DFT results

Q: What does GGA-PBEsol give for W at the Σ11 (332)[11̄0] symmetric tilt grain boundary of fcc Cu (one solute atom per 1.20 nm²) (remark: only its sign in r2SCAN was checked against measurements)?
A: The Δ(2γ_int) per solute atom in the Rice-Wang model, solute at its most stable site on either fracture surface (negative = embrittling) is 0.19 eV.

Task: estimate the GGA-PBEsol result for antimony solute at the Σ9 (114)[11̄0] coincidence-site-lattice symmetric tilt boundary in bcc molybdenum (one solute atom per 0.84 nm²) (remark: only its sign in r2SCAN was checked against measurements).
Answer: Rice-Wang strengthening energy per solute atom (positive = strengthening, negative = embrittling), solute left at its as-cleaved site -1.57 eV